First-principles data

crystal  functional  remark  result  observed
Fm-3m Au(110) on P63mc CdS(10-10)  r2SCAN+rVV10 with HSE06 band edges  this method failed a lab check: a barrier's change between two metals on one substrate  n-type Schottky barrier height 0.482 eV; p-type Schottky barrier height 1.71 eV  Au on CdS: Schottky barrier for electrons 0.78 eV (thick Au film on UHV-cleaved (10-10) surface)
Fm-3m HfC(100) on Pmc21 AlGaN2(100) [wurtzite (11-20)], fit 2  r2SCAN+rVV10 with HSE06 band edges  this method failed a lab check: a barrier's change between two metals on one substrate  n-type Schottky barrier height 2.17 eV; p-type Schottky barrier height 2.22 eV  -
Ga2AsP(112) (P-4m2) [zincblende (110)] contacted by TaN(10-11) (P-62m)  r2SCAN+rVV10 with HSE06 band edges  this method failed a lab check: a barrier's change between two metals on one substrate  n-type Schottky barrier height 0.814 eV; p-type Schottky barrier height 0.945 eV  -
CdF2(110) (Fm-3m) contacted by TaSi2(10-10) (P6_422)  r2SCAN+rVV10 with HSE06 band edges  this method failed a lab check: a barrier's change between two metals on one substrate  n-type Schottky barrier height 0.255 eV; p-type Schottky barrier height 4.97 eV  -
Ru on GaAs(110)  r2SCAN with HSE06 band edges  this method failed a lab check: a barrier's change between two contacts on one III–V crystal; this method failed a lab check: a barrier's change between two nitrides or other such compounds on Si or Ge  n-type Schottky barrier height 0.336 eV; p-type Schottky barrier height 0.890 eV  Ru on GaAs: Schottky barrier for electrons 0.86 eV (film, 1e+16 carriers per cm³, MOCVD-grown GaAs, metal deposited in UHV, I-V)
Hf3Si2/ZnTe(110) Schottky junction  r2SCAN with HSE06 band edges  this method failed a lab check: a barrier's change between two contacts on one III–V crystal; this method failed a lab check: a barrier's change between two nitrides or other such compounds on Si or Ge  n-type Schottky barrier height 0.903 eV; p-type Schottky barrier height 1.06 eV  -
MoO3(100) (Pnma) contacted by TiAl(101) (P4/mmm)  r2SCAN+rVV10 with HSE06 band edges  this method failed a lab check: a barrier's change between two metals on one substrate  n-type Schottky barrier height 0.174 eV; p-type Schottky barrier height 3.03 eV  -
GaSb(111)B (F-43m) contacted by YCu5(0001) (P6/mmm), coincidence cell 2  r2SCAN+rVV10 with HSE06 band edges  this method failed a lab check: a barrier's change between two metals on one substrate  n-type Schottky barrier height 0.639 eV; p-type Schottky barrier height -0.0243 eV  -
AgAlTe2(103) (I-42d) contacted by MoO2(100) (P4_2/mnm), coincidence cell 2  r2SCAN+rVV10 with HSE06 band edges  this method failed a lab check: a barrier's change between two metals on one substrate  n-type Schottky barrier height 1.56 eV; p-type Schottky barrier height 0.403 eV  -
FeP2(101) (Pnnm) contacted by ErAs(100) (Fm-3m)  r2SCAN+rVV10 with HSE06 band edges  this method failed a lab check: a barrier's change between two metals on one substrate; 4f levels left out  n-type Schottky barrier height 0.520 eV; p-type Schottky barrier height 1.09 eV  -
LuN(100) (Fm-3m) contacted by Pt(111) (Fm-3m)  r2SCAN+rVV10 with HSE06 band edges  this method failed a lab check: a barrier's change between two metals on one substrate  n-type Schottky barrier height 0.380 eV; p-type Schottky barrier height 0.684 eV  -
ZnSb2O6(100) (P4_2/mnm) contacted by LaSb(100) (Fm-3m)  r2SCAN+rVV10 with HSE06 band edges  this method failed a lab check: a barrier's change between two metals on one substrate  n-type Schottky barrier height -0.233 eV; p-type Schottky barrier height 3.05 eV  -
Re/InAs(110) Schottky junction  r2SCAN with HSE06 band edges  this method failed a lab check: a barrier's change between two contacts on one III–V crystal; this method failed a lab check: a barrier's change between two nitrides or other such compounds on Si or Ge  n-type Schottky barrier height -0.606 eV; p-type Schottky barrier height 0.855 eV  -
P-6m2 WN(10-10) on P42/nmc ZrO2(100), fit 4  r2SCAN+rVV10 with HSE06 band edges  this method failed a lab check: a barrier's change between two metals on one substrate  n-type Schottky barrier height 2.63 eV; p-type Schottky barrier height 3.06 eV  -
Cmcm Y3Ge4(001) on P63mc AlN(11-20)  r2SCAN+rVV10 with HSE06 band edges  this method failed a lab check: a barrier's change between two metals on one substrate  n-type Schottky barrier height 2.56 eV; p-type Schottky barrier height 3.09 eV  -
Er on Ga2AsSb(110)  r2SCAN with HSE06 band edges  this method failed a lab check: a barrier's change between two contacts on one III–V crystal; this method failed a lab check: a barrier's change between two nitrides or other such compounds on Si or Ge; 4f levels left out  n-type Schottky barrier height 0.0453 eV; p-type Schottky barrier height 0.366 eV  -
K2PdCl6(111) (Fm-3m) contacted by Au(111) (Fm-3m)  r2SCAN+rVV10 with HSE06 band edges  this method failed a lab check: a barrier's change between two metals on one substrate  n-type Schottky barrier height 0.277 eV; p-type Schottky barrier height 1.86 eV  -
Im-3m Ta(110) on Fm-3m CdF2(111)  r2SCAN+rVV10 with HSE06 band edges  this method failed a lab check: a barrier's change between two metals on one substrate  n-type Schottky barrier height -0.0687 eV; p-type Schottky barrier height 5.29 eV  -
Os on InP(001)  r2SCAN with HSE06 band edges  this method failed a lab check: a barrier's change between two contacts on one III–V crystal; this method failed a lab check: a barrier's change between two nitrides or other such compounds on Si or Ge  n-type Schottky barrier height 0.331 eV; p-type Schottky barrier height 1.01 eV  -
Cmcm HfSi2(021) on Fm-3m MgO(100)  r2SCAN+rVV10 with HSE06 band edges  this method failed a lab check: a barrier's change between two metals on one substrate  n-type Schottky barrier height 3.30 eV; p-type Schottky barrier height 3.39 eV  -
I4/mmm WSi2(101) on Fm-3m CrN(100)  r2SCAN+rVV10 with HSE06 band edges  this method failed a lab check: a barrier's change between two metals on one substrate  n-type Schottky barrier height 0.701 eV; p-type Schottky barrier height 0.917 eV  -
I41/amd Mo2N(100) on Cmcm AgCuS(010)  r2SCAN+rVV10 with HSE06 band edges  this method failed a lab check: a barrier's change between two metals on one substrate  n-type Schottky barrier height 0.711 eV; p-type Schottky barrier height 0.418 eV  -
CdF2(111) (Fm-3m) contacted by Bi(0001) (R-3m)  r2SCAN+rVV10 with HSE06 band edges  this method failed a lab check: a barrier's change between two metals on one substrate  n-type Schottky barrier height 0.343 eV; p-type Schottky barrier height 4.88 eV  -
a-Al0.7P0.3O1.8/GaN heterojunction  r2SCAN with hybrid band edges  a learned potential made the glass; this method failed a lab check: barrier for electrons  conduction band discontinuity (insulator minus the semiconductor) 3.32 eV  -
ZnTe(100) (F-43m) contacted by TiSe2(0001) (P-3m1), coincidence cell 2  r2SCAN+rVV10 with HSE06 band edges  this method failed a lab check: a barrier's change between two metals on one substrate  n-type Schottky barrier height 2.13 eV; p-type Schottky barrier height -0.100 eV  -
Sb/CdS(0001) Schottky junction  r2SCAN with HSE06 band edges  this method failed a lab check: a barrier's change between two contacts on one III–V crystal; this method failed a lab check: a barrier's change between two nitrides or other such compounds on Si or Ge  n-type Schottky barrier height -0.521 eV; p-type Schottky barrier height 2.68 eV  -
ZnS(110) (F-43m) contacted by Ta3S2(010) (Aem2)  r2SCAN+rVV10 with HSE06 band edges  this method failed a lab check: a barrier's change between two metals on one substrate  n-type Schottky barrier height 1.59 eV; p-type Schottky barrier height 1.81 eV  -
ZnSb2O6(100) (P4_2/mnm) contacted by Au(100) (Fm-3m)  r2SCAN+rVV10 with HSE06 band edges  this method failed a lab check: a barrier's change between two metals on one substrate  n-type Schottky barrier height -0.0564 eV; p-type Schottky barrier height 2.87 eV  -
Zr on ZnTe(001)  r2SCAN with HSE06 band edges  this method failed a lab check: a barrier's change between two contacts on one III–V crystal; this method failed a lab check: a barrier's change between two nitrides or other such compounds on Si or Ge  n-type Schottky barrier height 1.07 eV; p-type Schottky barrier height 0.886 eV  -
Fd-3m YNi2(110) on Pm-3m SrTiO3(110)  r2SCAN+rVV10 with HSE06 band edges  this method failed a lab check: a barrier's change between two metals on one substrate  n-type Schottky barrier height 0.0975 eV; p-type Schottky barrier height 3.24 eV  -
HfO2(110) (polar orthorhombic hafnia structure)–Hf(0001) interface  r2SCAN+rVV10 with HSE06 band edges  -  n-type Schottky barrier height 1.44 eV  Hf on HfO2: Schottky barrier for electrons 2.15 eV (passive film grown on the metal, in electrolyte, internal photoemission)
GaSb(110) (F-43m) contacted by NbAs(101) (I4_1md)  r2SCAN+rVV10 with HSE06 band edges  this method failed a lab check: a barrier's change between two metals on one substrate  n-type Schottky barrier height 0.197 eV; p-type Schottky barrier height 0.418 eV  -